First-principles data

According to DFT-r2SCAN, intermetallic Y4AgZn (No. 123) has an enthalpy of formation of -0.22 eV/atom.
According to r2SCAN+SOC, a (110)-oriented ordered Ta0.5Nb0.5W surface (No. 123) (6.8 Å thick) has a computed band-gap energy of 0.00 eV.